DFT results

| compound | system | method | remark | thermochemical threshold E_th(0 K) [eV] |
|---|---|---|---|---|
| the gas-phase ion-pair formation e⁻ + Sn(OMe)4 → Sn(OMe)3⁻ + OCH3⁺ (rearranged) + e⁻ | - | r2SCAN-D4//ωB97X-D3(BJ) | not checked against measurements | 7.26 |
| gas-phase dissociative electron attachment e⁻ + Hf(OMe)3(SMe) → Hf(OMe)2(SMe) + OCH3⁻ | - | B2GP-PLYP-D3(BJ)//ωB97X-D3(BJ) | not checked against measurements | 3.79 |
| HO₂⁻ formation by electron attachment to gas-phase H₂O₂ with loss of a neutral hydrogen atom | parent molecule: hydrogen peroxide | r2SCAN-D4//ωB97X-D3(BJ) | not checked against measurements | 2.65 |
| gas-phase DEA channel Al(OH)₃ + e⁻ → Al(OH)₂ + OH⁻ | - | CCSD(T)//ωB97X-D3(BJ) | not checked against measurements | 3.78 |
| the gas-phase dissociative ionization e⁻ + P(OMe) → P + OCH3⁺ (rearranged) + 2 e⁻ | - | CCSD(T)//ωB97X-D3(BJ) | not checked against measurements | 10.34 |
| gas-phase dissociative ionization e⁻ + MePO3H2 → CH3PO2OH⁺ (rearranged) + H + 2 e⁻ | parent molecule: methylphosphonic acid | PBE0-D3(BJ)//ωB97X-D3(BJ) | not checked against measurements | 12.56 |
| gas-phase dissociative electron attachment e⁻ + Si(NH2)(OMe)2 → Si(OMe)2 + NH2⁻ | - | B2GP-PLYP-D3(BJ)//ωB97X-D3(BJ) | not checked against measurements | 1.80 |
| gas-phase dissociative ionization e⁻ + SiH3Me → SiH3⁺ + CH3 + 2 e⁻ | - | B2GP-PLYP-D3(BJ)//ωB97X-D3(BJ) | not checked against measurements | 11.69 |